According to r2SCAN, SrTiIrGa (space group F$\bar{4}$3m) has a calculated smallest valence-to-conduction band gap at the same k-point of 1.066 eV.

According to TASK, SrZrO$_2$Te (space group P4mm) has a calculated smallest valence-to-conduction band gap at the same k-point of 2.600 eV.

According to rVV10, Tl$_2$ICl (space group Amm2) (-1% equibiaxial strain in (001)) has a calculated smallest valence-to-conduction band gap at the same k-point of 1.573 eV.

According to HISS, Ga$_2$O$_3$ (space group Pnma) (using the Sc$_2$O$_3$ cell parameters) (remark: doubtful: the cells may differ in a second way, such as a distortion that only some of them made, so their differences needn't come from the stated change) has a calculated smallest valence-to-conduction band gap at the same k-point of 3.754 eV. Measurements on unstrained Ga2O3 (β, C2/m) find a smallest direct gap of 4.9 eV (ARPES).

According to ωB97X, LiInSn$_2$O$_6$ (space group R3) has a calculated smallest valence-to-conduction band gap at the same k-point of 8.269 eV.

According to HSE06+D3(BJ), In$_2$Ga$_2$STe$_3$ (space group P3m1) has a calculated smallest valence-to-conduction band gap at the same k-point of 0.938 eV.

At the LDA level, AgLi2LaP2 (space group P-3m1) (remark: doubtful: the gap is so narrow that the bands may be crossed or inverted) shows a calculated smallest valence-to-conduction band gap at the same k-point of 0.144 eV.

According to PBEsol, CsCaCuSe2 (space group Cmme) has a calculated smallest valence-to-conduction band gap at the same k-point of 2.123 eV.

According to HSE06, Rb$_2$KI$_3$ (space group P$\bar{3}$m1) has a calculated smallest valence-to-conduction band gap at the same k-point of 4.803 eV.

At the HLE17 level, HfSn3SSe7 (space group P3m1) (+2.4% biaxial strain in the (0001) plane, other dimensions held) shows a calculated smallest valence-to-conduction band gap at the same k-point of 1.070 eV.

According to MN15-L, MoS$_2$ (space group R3m) (using the MoSe$_2$ cell parameters) has a calculated smallest valence-to-conduction band gap at the same k-point of 1.345 eV.

At the PBEsol level, Mg2Zn3STe4 (space group R3m) shows a calculated smallest valence-to-conduction band gap at the same k-point of 1.168 eV.

At the TASK level, AgCuGa$_2$O$_4$ (space group P$\bar{6}$m2) (-3.6% equibiaxial strain in (0001)) (remark: doubtful: the differences between the cells may be largely numerical noise or rounding) shows a calculated smallest valence-to-conduction band gap at the same k-point of 1.927 eV.

According to HSE06, LiAlSe₂O₈ (space group C2/m) has a calculated smallest valence-to-conduction band gap at the same k-point of 5.305 eV.

At the DD-r2SCANH+SOC level, Cs4TlBr5 (space group I4) (+0.5% biaxial strain in the (001) plane) shows a calculated smallest valence-to-conduction band gap at the same k-point of 6.079 eV.

According to LDA, CuInSnTe$_4$ (space group I$\bar{4}$) (remark: doubtful: the gap is so narrow that the bands may be crossed or inverted) has a calculated smallest valence-to-conduction band gap at the same k-point of 0.116 eV.

At the r2SCAN level, NaLiCd$_3$O$_4$ (space group Cm) shows a calculated smallest valence-to-conduction band gap at the same k-point of 0.928 eV.

At the HSEsol level, Cd2Zn4SeTe5 (space group P3m1) shows a calculated smallest valence-to-conduction band gap at the same k-point of 1.080 eV.

According to r2SCAN, AgCdPO$_4$ (space group I$\bar{4}$) has a calculated smallest valence-to-conduction band gap at the same k-point of 2.189 eV.

According to HSE06, GaAl2Sb3 (space group P3m1) (at 2 GPa) has a calculated smallest valence-to-conduction band gap at the same k-point of 1.358 eV.

According to HSE06, LiVOsGe (space group F$\bar{4}$3m) (using the LiVOsSi cell parameters) has a calculated smallest valence-to-conduction band gap at the same k-point of 1.617 eV.

At the DD-r2SCANH level, GaAl$_2$BAs$_4$ (space group Pm) shows a calculated smallest valence-to-conduction band gap at the same k-point of 1.627 eV.

According to HSE06, Gd2S3-type Sc$_2$O$_3$ has a calculated smallest valence-to-conduction band gap at the same k-point of 3.985 eV. Experiment gives Sc2O3 (cubic, Ia-3) a band gap of 6.0 eV.

At the r2SCAN+D3(BJ) level, CaTl2O2 (space group R-3m) shows a calculated smallest valence-to-conduction band gap at the same k-point of 2.032 eV.